Computed values

Pt5IrGe2Si (Amm2) by DFT (r2SCAN) → resistivity at 300 K 30.1 μΩ cm
Ta3Mo5 (Im-3m) by DFT (PBEsol) → resistivity at 300 K 4.3 μΩ cm
Ti3C2 (C2/m) by DFT (r2SCAN) → resistivity at 300 K 18.0 μΩ cm
IrCu2Al4 (Cmmm) by DFT (r2SCAN) → resistivity at 300 K 9.6 μΩ cm
Pt2CuAu (#139) by DFT (r2SCAN) → resistivity at 300 K 10.0 μΩ cm
LaNi2Al3 (#191) by DFT (PBEsol) → resistivity at 300 K 26.7 μΩ cm
ZrTaNb (#156) by DFT (PBEsol) → resistivity at 300 K 58.1 μΩ cm
PdNiCuGa (#119) by DFT (PBEsol) → resistivity at 300 K 4.2 μΩ cm